DFT-r2SCAN run on InGaZnO4 in a low-density amorphous state at 5.24 g/cm³, Ga atom (bonded to 4 O; 2.62 Å from the defect) at interstitial H (charge -1; as a hydroxyl; nearest metals Zn at 2.4 Å, Zn at 2.4 Å, Ga at 2.6 Å, In at 2.9 Å and In at 3.5 Å) (remark: such values missed their lab check; a learned potential made the glass; it may ionize in a larger cell; metals trap two of the electrons, and in HSE06 such forms are almost never as stable as charge +1) finished: ⁷¹Ga C_Q = 11.2 MHz, ηQ = 0.25